crystal & system & functional & remark & result \\
\hline
wurtzite ZnO with Sr on 16.7% of the cation sites & stress-free, one quasi-random Zn40Sr8O48 cell & LDA & not checked against measurements & longitudinal sound speed along c at open circuit 5.81 km/s \\
amorphous Si3N4 with surface densities of 4.3 NH2 and 4.3 NH per nm² & reaction N-H* + Ru(acac)3 → N-Ru(acac)2* + Hacac (Ru(acac)3 = tris(acetylacetonato)ruthenium), in-plane cell area 2.33 nm² & r2SCAN+rVV10 & its edge-sharing tetrahedra may be unusually reactive; one patch of a glass that a learned potential made; the slab has a lower form & length of the new Ru-N bond in the product 1.93 Å \\
a shorted capacitor of wurtzite Al0.67Sc0.33N (0001) between Al(111) electrodes & 8 cation planes thick, ordered alloy with zigzag chains of the rarer cation, fcc Al strained to fit the film, abrupt single-domain model, with 1/3 N removed for each outermost cation at its top interface, polarized toward the top interface, planes counted from the interface that the polarization points away from & r2SCAN+rVV10 & not checked against measurements; an electrode reconstructed & out-of-plane polar cation-anion offset in cation plane 1 0.47 Å; out-of-plane polar cation-anion offset in cation plane 2 0.49 Å; out-of-plane polar cation-anion offset in cation plane 3 0.50 Å; out-of-plane polar cation-anion offset in cation plane 4 0.49 Å; out-of-plane polar cation-anion offset in cation plane 5 0.49 Å; out-of-plane polar cation-anion offset in cation plane 6 0.49 Å \\
reaction MoO2Cl2* + Si* → MoO2Cl* + SiCl* on Mo/Si-terminated tetragonal MoSi2(110) & - & RPBE//rev-vdW-DF2 & - & activation barrier from the separately adsorbed reactants 0.74 eV \\
benzaldehyde adsorbed on dried amorphous SiO2, with strained, exposed Si and 1.4 free OH per nm² & adsorbed without dissociation, 0.69/nm² & r2SCAN+rVV10 in VASP & this method missed its lab check; one small patch, and a learned potential made the glass; the surface is metastable, as it has a lower form; at best metastable, as a reacted form is lower in r2SCAN+rVV10 & adsorption energy (negative if bound) -1.51 eV \\
substitutional I at the Ti site 1.1 Å below the Si/Ti-terminated Ti5Si3(0001) surface & - & RPBE on rescaled rev-vdW-DF2 geometries & the same calculation in rev-vdW-DF2 missed its lab check on pure metals; metastable, as a structure with a displaced host atom lies over 1 eV lower & substitution energy (I taken from gaseous HI minus ½ H2, Ti returned to solid Ti) 4.88 eV; segregation energy (from the like site 3.8 Å deep, negative if this site is favored) -1.04 eV \\
Hf0.5Zr0.5O2:Gd,Nb (12.5 and 12.5 cat%, respectively) in the monoclinic P21/c phase & zero pressure, one Hf12Zr12Gd4Nb4O64 SQS & GGA-PBEsol & not checked against measurements & energy relative to the polar Pca21 phase -33.1 meV per formula unit \\
O at the (10-11)[1-210] symmetric tilt grain boundary in hcp Ru & one solute atom per 0.66 nm² & r²SCAN & not checked against measurements & free-surface segregation energy from an interstitial site in bulk Ru (negative if bound) (solute at its most stable site on either fracture surface) -4.24 eV \\